Co4NiPt4Cu intermetallic [No. 8] was studied in PET-OMat-S (machine-learned potential), where its bulk modulus B0 equals 200 GPa.

ZrMgLi2Se3S [No. 6] was studied in PBEsol, where its bulk modulus B0 equals 50 GPa.

TlLiSSe [No. 24] was studied in PBEsol, where its bulk modulus B0 equals 33 GPa.

HfSn2S6 (hafnium tin sulfide) [No. 12] was studied in MACE-MPA-0+D3(BJ) (machine-learned potential), where its bulk modulus B0 equals 46 GPa.

Sc3AsSe [No. 11] was studied in PET-MAD-S 1.6 (machine-learned potential), where its bulk modulus B0 equals 72 GPa.

Within PBEsol, Zr3IrGa5 intermetallic [No. 189] is found to have a bulk modulus B0 of 141 GPa.

Within r2SCAN, NbPtAg3Pd intermetallic [No. 6] is found to have a bulk modulus B0 of 153 GPa.

Co3Sn4 intermetallic [No. 166] was studied in PBEsol, where its bulk modulus B0 equals 123 GPa.

Within r²SCAN+rVV10, WSe3 [Cmcm] is found to have a bulk modulus B0 of 39 GPa.

Au3In5Sb [Imm2] was studied in PBEsol, where its bulk modulus B0 equals 74 GPa.

Within r2SCAN, MgZr6Sn intermetallic [No. 187] is found to have a bulk modulus B0 of 94 GPa.

Within r2SCAN, Co3NiAg2Al6 intermetallic [No. 107] is found to have a bulk modulus B0 of 142 GPa.